* La3NiInS7 (P63): DFT-HSE06 calculated band-gap energy 2.96 eV